First-principles data

Compound  Space group  Functional  Result
LaCuF6  R-3  r2SCAN meta-GGA  elastic constant (C15) -17.7 GPa
Ga₃Ag₃Mg₁₀  P6̄2m  r2SCAN meta-GGA  elastic constant (C11) 103 GPa; elastic constant (C12) 38.6 GPa; elastic constant (C13) 23.5 GPa; elastic constant (C33) 91.3 GPa; elastic constant (C44) 28.7 GPa